MACE-MPA-0 (machine-learned potential) gives Mn4Zn3Pd (space group Im-3m) a bulk modulus B of 114 GPa.